## the reaction Ru(EtCp)(dmpd)* → Ru(EtCp)* + dmpd* on Ru(10-15) precovered with 1.2 dmpd per nm², 1.69 nm² cell, dmpd: 2,4-dimethylpentadienyl
rev-vdW-DF2 results
remark: this method missed its lab check on clean surfaces' barriers; the clean surface was searched harder than the layer
ΔΔE_TS (covered − clean, each vs. gas phase): 1.92 eV